First-principles data

Crystal	System	Method	Remark	Core-level Al 2p3/2 binding energy (from the vacuum level of the adsorbate-free surface, calibrated to one measured line) [eV]
hydroxylated α-Al₂O₃(0001) (15.3 bridging OH/nm²)	surface Al atom (bonded to 5 O, and to N of the adsorbate; 0.9 Å below the adsorbate-free surface's top heavy atom) beside the adsorbed product of the step OH* + aniline → NHPh* + H2O, at a coverage of 0.73/nm²	r2SCAN ΔSCF on r2SCAN+rVV10 geometries	its calibration, in a metal, may not carry over; the product may have lower forms	77.21